Computed values

* Nb7B4C4 [Immm], r2SCAN structure, axes a < b < c: LAK + Boltzmann transport with a constant relaxation time (remark: the same calculation in r2SCAN missed its lab check on Hall coefficients for a constant mean free path; so anisotropic that a polycrystal's value can lie far from the mean) initial slope dρ_H/dB of the ordinary Hall resistivity for B ∥ a at 295 K (negative if electron-like) -5.91 ×10⁻¹⁰ m³/C, weak-field ordinary Hall coefficient at 295 K with the magnetic field along the b axis -6.10 ×10⁻¹⁰ m³/C, low-field ordinary Hall coeff. (295 K, B ∥ c, n-type negative) -4.35 ×10⁻¹⁰ m³/C, orientationally averaged weak-field ordinary Hall coefficient at 295 K -5.45 ×10⁻¹⁰ m³/C
* LuPdGe [Imm2], r2SCAN structure, axes a < c < b: HSE06 + Boltzmann transport with a constant relaxation time (remark: the same calculation in r2SCAN missed its lab check on Hall coefficients for a constant mean free path; so anisotropic that a polycrystal's value can lie far from the mean) initial slope dρ_H/dB of the ordinary Hall resistivity for B ∥ a at 295 K (negative if electron-like) 6.13 ×10⁻¹⁰ m³/C, weak-field ordinary Hall coefficient at 295 K with the magnetic field along the b axis 14.4 ×10⁻¹⁰ m³/C, low-field ordinary Hall coeff. (295 K, B ∥ c, n-type negative) 8.74 ×10⁻¹⁰ m³/C, orientationally averaged weak-field ordinary Hall coefficient at 295 K 9.77 ×10⁻¹⁰ m³/C